Simulation summary

Within r2SCAN, a substitutional Mo impurity at the Sb site in trigonal CdSb₂O₆ (space group P3̄1m) (sublattice concentration 1/6) is found to have a total spin magnetic moment of the cell of 1 μB and a largest single-site spin moment (m_max) of 0.786 μB. monoclinic Ba₄CuAu₂ (space group C2/m) was studied in r2SCAN (remark: doubtful: the cell and its end members may not have kept one structure), where its E_mix (ref. Ba₄Au₃ and Ba₄Cu₃, both C2/m) equals -0.589 meV per atom. Within r2SCAN, a substitutional Ga impurity at the Si site in wadsleyite-type zinc orthosilicate (sublattice concentration 1/4) is found to have a lattice parameter a of 5.741 Å, a cell length b of 11.59 Å, a length of lattice vector c of 8.453 Å, an average nearest-neighbor distance at the 4-coordinate dopant site of 1.851 Å and a change in average atomic volume of 1.651 %. Within r2SCAN, La2Sc4Ge3O2 (space group I4/mmm) is found to have a lattice parameter a of 4.325 Å and a length of lattice vector c of 23.79 Å. tetragonal Ca₄In₂O (space group I4₁/amd) was studied in SevenNet-0 (machine-learned potential) (remark: doubtful: it relaxed to a cell whose proportions differ from the given one's by over 8%; without LO-TO splitting), where its top zone-centre optical mode equals 302 cm^-1. A (112̄0)-oriented surface of rhombohedral Ta₂W₂Mo (space group R3̄m) (9.0 Å slab) was studied in r²SCAN+SOC, where its E_vac − E_F equals 4.76 eV. A (112̄0)-oriented surface of rhombohedral LaNiO₃ (5.4 Å slab) was studied in PBEsol, where its E_surf equals 1.10 J m⁻². Within PBEsol, tetragonal Cu₂ZnGeTe₄ (space group I4̄) is found to have a reflectivity at 589 nm of 35.82 %, an index of refraction at 589 nm of 3.651, an extinction coefficient κ (λ = 589 nm) of 1.060, an index of refraction at 193 nm of 1.357 and an extinction coefficient κ (λ = 193 nm) of 2.256. Rh5Pt (space group P4/mmm) was studied in r2SCAN, where its theoretical VBM–CBM gap equals 0.00 eV. Within HSE06, a (100)-oriented surface of tetragonal NaFeP (space group P4/nmm) (11.3 Å slab) (remark: doubtful) is found to have an E_vac − E_F of 3.59 eV. Within LDA, a (010)-oriented surface of monoclinic IrTe₅ (space group C2/m) (6.1 Å slab) is found to have a DOS within ~0.2 eV of E_F of 0.572 states/eV per atom. Within rVV10, a 2D form of monoclinic In₄Se₃S (space group Pm) (2 ML) (remark: doubtful) is found to have an electron affinity (EA) of 4.96 eV. Within EAM (force field), a (100)-oriented surface of tetragonal TiAgAl₂ (space group I4̄m2) (9.7 Å slab) is found to have an E_surf of 1.05 J m⁻². Within MEAM (force field), a (010)-oriented surface of monoclinic Pd₃Ni₂ (space group C2/c) (13.1 Å slab) is found to have an E_surf of 1.76 J m⁻². Y substituting for Sr (site 3 of 3) in SrSiO3 (space group P-1) (1 in 6) was studied in r2SCAN, where its ΔE_sub equals 1.40 eV. A neutral missing N atom in rhombohedral Sc₂HfN₂ (space group R3̄m) (35-atom simulation cell) was studied in r2SCAN, where its mean radial shift ⟨Δr⟩ of the defect's first neighbours (negative if inward) equals 0.056 Å and its greatest distance moved by any host atom equals 0.068 Å.